Simulation summary

- amorphous Si3N4 slab bearing 4.3 NH2 and 4.3 NH per square nanometer of surface, etch step (*N)2SiF2 + HF(g) + NH3(g) → (*N)SiF3 + *NH + NH3(g) (HF breaking the Si-N back bond, with NH3 as the proton's relay; once the site has reacted with 1 HF), at the Si that starts bonded to F at 1.59, F at 1.60, N at 1.71 and N at 1.73 Å, whose 1.71 Å bond breaks, 1.16 nm² cell: r2SCAN+rVV10 (remark: not checked against measurements; its edge-sharing tetrahedra may be unusually reactive; one patch of a glass that a learned potential made; one site of one small amorphous model; the surface is metastable, as it has a lower form) reaction energy (from the separated reactants to the separated products) -0.97 eV, reaction energy (from the separated reactants to the adsorbed products, before desorption) -1.28 eV